First-principles data

Compound  Symmetry  Case  Theory  Result
Sr2PbB3P3O15  C2  -  hybrid DFT (HSE06)  calculated band gap 6.7 eV
GaLa2Ni2 (010)  No. 15  11.0 Å thick  hybrid DFT (HSE06)  calculated band gap 0.0 eV
PdSe6Ta2  No. 12  bismuth substitutional on selenium (site 2 of 3), 1 out of 18  r2SCAN+D3(BJ)  substitution energy 2.1 eV
Hg3S4Sn (100)  No. 121  15.0 Å thick  DFT (r2SCAN)  mean distance to the nearest neighbour 2.476 Å; distance between the film's outermost nuclei 14.44 Å; shortest distance between two atoms 2.336 Å